1. Pt3Co [Pm-3m, cubic], Pt-site Ti (Ti_Pt), 1/24 substitution: PBEsol+DMFT maximum PM-phase persistent d-shell moment 1.709 μ_B, largest instantaneous d-electron local moment 1.946 μ_B
2. InClBr2 [P1], sheet, 2 layers: DFT-LDA ionization potential 7.6 eV